Simulation summary

At the HSE06+SOC level, electron carriers in Ba6OSe3S2 in C2/m, No. 12 shows a thermopower S with 1e+18 carriers/cm³ at 900 K of -639 μV/K, a thermopower S with 1e+19 carriers/cm³ at 900 K of -442 μV/K, a thermopower S with 1e+20 carriers/cm³ at 900 K of -250 μV/K and a thermopower S with 1e+21 carriers/cm³ at 900 K of -89 μV/K.